{"compound": "H at an interstitial site in amorphous InGaZnO₄ formed by cooling at 3 K/ps", "system": "net charge -1, hydroxide with In–O = 2.13 and 2.35 Å, Zn–O = 2.29 Å, shortest noncovalent H···O distance 1.51 Å", "method": "DFT (r2SCAN)", "remark": "a learned potential made the glass; this method's wavenumbers just missed their lab check", "harmonic O–H bond-stretching wavenumber [1/cm]": 2916, "O–H bond distance [Å]": 1.002, "Bader charge of H [e]": 0.63}
{"compound": "polar o-ZrO₂ with 6.25% of the cations replaced by Zn and 3.12% of the O sites left vacant as compensation", "system": "zero pressure, one Zr₃₀Zn₂O₆₂ SQS", "method": "DFT (r2SCAN)", "mean static k value at fixed strain": 27.2, "static dielectric constant along the long a axis at fixed strain": 21.4, "low-frequency dielectric constant along [010], clamped cell": 27.4, "static relative permittivity εr along the polar c-axis at constant strain": 32.9}
{"compound": "I in place of one Zr atom 4.3 Å below the Si-terminated ZrSi2(021) surface", "system": "axes c < a < b, I relaxes off the site", "method": "rev-vdW-DF2", "remark": "this method missed its lab check on pure metals", "formation energy of substitutional I on the Zr site relative to HI(g) − 1/2 H₂(g) and Zr(s) [eV]": 6.15}
{"compound": "diamond cubic Si", "space_group": "Fd3̄m", "system": "Ru at an interstitial site (Ruᵢ), charge -1, spin 1/2, about D2d symmetry, nucleus: Si with 4 Si at 2.35 to 2.36 Å, 5.94 Å from the atom with the most spin, mean of 4 alike", "method": "hybrid DFT (HSE06)", "remark": "the isotropic part lacks core polarization", "A_iso(²⁹Si) [MHz]": 5.74, "silicon-29 dipolar hyperfine coupling constant (A∥ − A_iso)/2 [MHz]": -0.28}
{"compound": "oxidation of the Ge-Si bond in the SiGe cluster model GeH₃-SiH₃ by aqueous peracetic acid", "system": "microsolvated by 3 additional waters, 1 mol/L etchant, concerted oxidation", "method": "ωB97M-V/C-PCM//B3LYP-D4", "remark": "this method missed its lab check; the change with temperature is unreliable; ωB97M-V's barriers for Ge and SiGe are far above those from measured etch rates", "base-10 logarithm of the per-bond Eyring rate in s⁻¹ at 80 °C and an etchant concentration of 1 mol L⁻¹": -7.6}
{"compound": "CH3CCH2 adsorbed on Al/Ir-terminated IrAl(110)", "method": "RPBE//rev-vdW-DF2", "remark": "the same calculation in rev-vdW-DF2 missed its lab check", "formation energy ΔEf with respect to gaseous CH₄ and H₂ [eV]": 3.35}
{"compound": "amorphous In-Ga-Zn oxide (In:Ga:Zn = 3:1:2)", "system": "Zn atom (bonded to 3 O; to 4 O without the defect; 2.43 Å from the defect) at an O vacancy holding one H (charge -1; as H on metal; the missing O was bonded to 1 In, 1 Ga and 2 Zn; nearest metals Zn at 1.9 Å, Ga at 1.9 Å, Zn at 2.4 Å, In at 3.2 Å and Ga at 3.4 Å)", "method": "HSE06 on r²SCAN geometries", "remark": "such values missed their lab check; a learned potential made the glass; it may ionize in a larger cell; metals trap two of the electrons, and in HSE06 such forms are almost never as stable as charge +1", "QCC C_Q for Zn-67 [MHz]": 50.6}
{"compound": "the gas-phase dissociative ionization e⁻ + SnF → Sn + F⁺ + 2 e⁻", "method": "B2GP-PLYP-D3(BJ)//ωB97X-D3(BJ)", "remark": "not checked against measurements; an atom's spin-orbit lowering may be too small", "thermochemical reaction threshold ΔE(0 K) [eV]": 22.27}